DFT results

r2SCAN meta-GGA predicts that GaSn2Bi (R3m) has a V/N of 33.9 Å³/atom.